{"formula": "ScCl₃", "sg": "R3̄", "xc": "r2SCAN, of the electrons alone, at long wavelengths", "birefringence": 0.141, "refractive index": 1.809}
{"formula": "ScOI", "sg": "P2₁/c", "xc": "r2SCAN, of the electrons alone", "birefringence": 0.225, "refractive index": 2.141}
{"formula": "SnGeTe₂", "sg": "P2₁/m", "xc": "r2SCAN, of the electrons alone, at long wavelengths", "birefringence": 0.661, "refractive index": 4.390}
{"formula": "Hg₂Ge₂O₅", "sg": "C2", "xc": "HSE06, of the electrons alone, at long wavelengths", "birefringence": 0.403, "refractive index": 1.775}
{"formula": "ZrBr₂", "sg": "P6₃/mmc", "xc": "r2SCAN, of the electrons alone, at long wavelengths", "birefringence": 1.408, "refractive index": 3.107}
{"formula": "WTe2O7", "sg": "Pmn21", "xc": "r2SCAN, of the electrons alone, at long wavelengths", "birefringence": 0.093, "refractive index": 2.058}
{"formula": "Pb₂PoTe", "sg": "P4/mmm", "xc": "r2SCAN, of the electrons alone, at long wavelengths", "birefringence": 0.021, "refractive index": 5.382}
{"formula": "Sr(ClO₃)₂", "sg": "Fdd2", "xc": "r2SCAN, of the electrons alone, at long wavelengths", "birefringence": 0.059, "refractive index": 1.614}